First-principles data

At the r2SCAN (VASP, relaxed) level, a substitutional sulfur impurity at the amorphous-Ti$_{0.33}$Si$_{0.67}$-on-Si contact (sample 1, atomic plane 1, Si site 1, first shell of 2 Ti and 3 Si) shows an energy change on segregation from the bulk of -1.41 eV, a change in n-type Schottky barrier height of -0.235 eV and an added volume ΔV from the dopant of 0.470 Å3.

According to r2SCAN (VASP, unrelaxed), boron incorporated interstitially in an amorphous Ti$_{0.50}$Si$_{0.50}$ film contacting Si (site 3 of sample 6, with 1 titanium and 2 silicon neighbors) has an energy change on segregation from the bulk of 0.111 eV and a change in n-type Schottky barrier height of 0.0485 eV.

According to PET-MAD (a learned potential, unrelaxed), wide sample 7 of the S-doped a-Ti$_{0.50}$(Si,Ge)0.50/Si$_{0.5}$Ge$_{0.5}$ junction (dopant in place of Ge at film site 15, 5 Ti + 1 Ge coordination) has an energy change on segregation from the bulk of -2.40 eV.

According to HSE06 with spin–orbit coupling, sample 1 of Si$_{0.5}$Ge$_{0.5}$ contacted by amorphous Ti$_{0.62}$(Si,Ge)0.38 with the Si atom at site 2 of plane 3 (adjacent to 2 Ge and 2 Si) replaced by B has an energy change on segregation from the bulk of -0.446 eV and a change in n-type Schottky barrier height of 0.507 eV.

According to r2SCAN (VASP, relaxed), As for Si in plane 4 (site 1, with 4 Si as neighbours) at a contact of amorphous Ti0.50Si0.50 on Si, wide sample 8 has an energy change on segregation from the bulk of -0.639 eV, a change in n-type Schottky barrier height of -0.221 eV and an added volume ΔV from the dopant of 1.28 Å3.

At the PET-MAD (a learned potential, unrelaxed) level, the Ga-on-Si substitution with 6 Ti and 2 Si neighbours in the film of the a-Ti$_{0.50}$Si$_{0.50}$-on-Si contact (site 5, sample 6) shows an energy change on segregation from the bulk of 0.233 eV.

According to r2SCAN (VASP, relaxed), the Ga_Si point defect with 6 Ti, 1 Ge and 1 Si neighbours in amorphous Ti$_{0.50}$(Si,Ge)0.50 at its contact with the Si$_{0.5}$Ge$_{0.5}$ substrate (site 3 of sample 9) has an energy change on segregation from the bulk of -0.416 eV, a change in n-type Schottky barrier height of -0.00487 eV and an added volume ΔV from the dopant of -1.20 Å3.